Computed values

Calculations on CuHg2InSe4 (space group I-4) (+0.5% biaxial strain in the (001) plane) with PBEsol+D3 yield a theoretical band-gap energy of 0.0 eV.
With rVV10, we obtain for WOCl4 (space group I4) ((001) plane strained biaxially by -0.5%) (remark: without LO-TO splitting) a top zone-centre optical mode of 772 1/cm.